Calculated properties

HSE run on hafnon (hafnium silicate), Mn substitutional on Hf, charge -1, spin 2, about C2v symmetry, nucleus: O with 1 Si at 1.63 Å, 1 Mn at 2.10 Å and 1 Hf at 2.21 Å, 2.1 Å from the atom with the most spin, mean of 2 alike (remark: the sign means little, as η is near 1) finished: ¹⁷O quadrupolar coupling constant C_Q = 3.57 MHz, EFG asymmetry parameter η = 0.95
DD-PBE0 on HSE06 geometries run on orthorhombic HfO2 (hafnium oxide) (space group Pca21, #29), Ti substitutional on Hf, charge -2, spin 1, about C1 symmetry, nucleus: O with 2 Hf at 2.03 to 2.04 Å and 1 Ti at 2.15 Å, 2.15 Å from the atom with the most spin (remark: the electron may be partly the host's own; the sign means little, as η is near 1) finished: ¹⁷O quadrupolar coupling constant C_Q = 1.22 MHz
PBEsol on HSE06 geometries run on hexagonal La2O3 (space group P-3m1), N on O's site next to Sr on La's site, charge +3, spin 1/2, on the O site with 4 La at a mean 2.39 Å, about C1 symmetry, nucleus: O with 6 La at 2.60 to 2.80 Å, 3.23 Å from the atom with the most spin (remark: the sign means little, as η is near 1) finished: ¹⁷O quadrupolar coupling constant C_Q = 0.67 MHz
r2SCAN on HSE06 geometries run on baddeleyite (zirconia), Nb substitutional on Zr, charge -1, spin 1, about C1 symmetry, nucleus: O with 3 Zr at 2.14 to 2.23 Å and 1 Nb at 2.23 Å, 2.23 Å from the atom with the most spin finished: ¹⁷O quadrupolar coupling constant C_Q = -0.72 MHz, Voronoi spin population of the atom = 0.060 electrons